First-principles data

* SrPbTi2O6 (Pmm2): DFT (PBEsol) formation energy per atom -2.85 eV/atom